Compound, Space group, Case, Method, Result
rhombohedral Y₃N₂, R-3m, -, r2SCAN+rVV10, work of adhesion to GaN(10−10) by r2SCAN+rVV10 3.02 J/m²; energy of the interface with GaN(10−10) by r2SCAN+rVV10 0.24 J/m²; wetting ratio with GaN(10−10) by r2SCAN+rVV10 1.29
tetragonal SnTl₃Ca₄, P4/mmm, -, r2SCAN+rVV10, work of adhesion to GaN(10−10) by r2SCAN+rVV10 2.11 J/m²; energy of the interface with GaN(10−10) by r2SCAN+rVV10 0.71 J/m²; wetting ratio with GaN(10−10) by r2SCAN+rVV10 1.42
orthorhombic Ti₃N₂, Immm, partner: GaN(10-10), r2SCAN+rVV10, work of adhesion to GaN(10−10) by r2SCAN+rVV10 3.49 J/m²
orthorhombic Sn₃Ca₄Ge, Pmm2, "partner: GaN(10-10), face: (0 0 1)", r2SCAN+rVV10, work of adhesion to GaN(10−10) by r2SCAN+rVV10 1.28 J/m²; wetting ratio with GaN(10−10) by r2SCAN+rVV10 1.16
tetragonal PtPd₃Ca₄, P4/mmm, "partner: GaN(10-10), face: (0 0 1)", r2SCAN+rVV10, work of adhesion to GaN(10−10) by r2SCAN+rVV10 2.16 J/m²; wetting ratio with GaN(10−10) by r2SCAN+rVV10 0.74
orthorhombic Nb₃N₂, Immm, -, r2SCAN+rVV10, work of adhesion to GaN(10−10) by r2SCAN+rVV10 3.40 J/m²